amorphous InGaZnO4 quenched at 3 K/ps, Zn atom (bonded to 4 O; 2.99 Å from the defect) at interstitial H (charge -1; as H on metal; nearest metals Zn at 1.5 Å, Ga at 2.5 Å, Ga at 2.7 Å, In at 2.9 Å and Ga at 3.0 Å) by r2SCAN meta-GGA (remark: not checked against measurements; a learned potential made the glass; usually not the lowest form at this charge; includes a lasting rearrangement of the glass; without the cell's charged background, about 0.2 eV higher per unit of positive charge; with the core hole its sign may differ) -> initial-state Zn 1s core-level binding energy shift relative to the Zn average in the defect-free film -0.01 eV, initial-state zinc 1s core-electron binding energy minus that of the same atom without the defect -0.26 eV